First-principles data

reaction Rh(CH2CHCHCH2)(Cp)* → Rh(CH2CHCCH2)(Cp)* + H* on Rh(111) precovered with 10.2 O per nm², slab cell with a surface area of 1.57 nm²
functional: r2SCAN+rVV10//rev-vdW-DF2
remark: the same calculation in rev-vdW-DF2 missed its lab check on clean surfaces' barriers; any barrier to entering the layer is left out; the slab's lower magnetic state isn't used
saddle-point energy with respect to the gaseous reactant: -0.76 eV

transfer of one oxygen atom from HCHO* to the surface, leaving CH2*, on Ir(111) initially covered with 1.9 EtCp groups/nm², slab cell with a surface area of 1.61 nm²
functional: RPBE//rev-vdW-DF2
remark: any barrier to entering the layer is left out
saddle-point energy with respect to the gaseous reactant: 1.17 eV

elementary step HCOOH(ad) → COOH(ad) + H(ad) on acac-modified Mo(110) (ligand density 2.3 nm⁻²), 1.75 nm² cell, acac: acetylacetonate
functional: rev-vdW-DF2
remark: this method missed its lab check on clean surfaces' barriers; the layer has a lower arrangement that the search missed; any barrier to entering the layer is left out; the saddle is mainly another motion than the bond's breaking
saddle-point energy with respect to the gaseous reactant: -1.02 eV

bond-breaking step N2H4* → NH2NH* + H* on oxygen-precovered ruthenium (10-15), 8.9 O nm⁻², slab cell with a surface area of 1.35 nm²
functional: RPBE//rev-vdW-DF2
remark: the layer rearranges into a higher form than its reference, and a lower one may exist; the search may have missed a lower arrangement of the layer; any barrier to entering the layer is left out
saddle-point energy with respect to the gaseous reactant: 0.32 eV